Computed values

Th$_{2}$SnTe in R$\bar{3}$m / r²SCAN / net magnetization: 0.00 Bohr magnetons per atom
CsCd$_{5}$Tl$_{4}$ in P6mm / r²SCAN / net magnetization: 0.00 Bohr magnetons per atom
ZrTiNi3Pt3 in P63/mmc / r²SCAN / net magnetization: 0.00 Bohr magnetons per atom
RbGaH$_{4}$ in F$\bar{4}$3m / r²SCAN / net magnetization: 0.00 Bohr magnetons per atom
Sr$_{4}$Ca$_{3}$Nb$_{8}$O$_{24}$ in Pm / r²SCAN / net magnetization: 0.00 Bohr magnetons per atom
KBa$_{4}$B$_{3}$P$_{6}$ in Im$\bar{3}$m / r²SCAN / net magnetization: 0.00 Bohr magnetons per atom
Li$_{2}$TmZn$_{4}$ in P6$_{3}$/mmc / r²SCAN (remark: 4f moments left out) / net magnetization: 0.00 Bohr magnetons per atom
HfSiTe$_{4}$ in P2$_{1}$/m / r²SCAN+rVV10 / net magnetization: 0.00 Bohr magnetons per atom
SrCaPt in F$\bar{4}$3m / GGA-PBEsol / net magnetization: 0.00 Bohr magnetons per atom
ZrNI in I$\bar{4}$m2 / r²SCAN+rVV10 / net magnetization: 0.00 Bohr magnetons per atom
NbO$_{2}$F in Pma2 / r²SCAN+rVV10 / net magnetization: 0.00 Bohr magnetons per atom
CuScS2 in Pnma / r²SCAN+rVV10 / net magnetization: 0.00 Bohr magnetons per atom